Computed values

kinetic Monte Carlo on r2SCAN (VASP) run on oxygen on Pt_ML/Ir(111) exposed to 1000 L O2 at 250 K finished: atomic oxygen coverage Θ = 0.00 ML